First-principles data

TeSe [P4/mmm], (001) surface, 9.4 Å film; GGA-PBEsol; average nearest-neighbor distance 2.792 angstrom; film thickness (nucleus to nucleus) 5.860 angstrom; shortest nearest-neighbor distance 2.654 angstrom
GeSiN2O [Cm, no. 8]; GGA-PBEsol; mean bond length at the Si site for 4-fold coordination 1.715 angstrom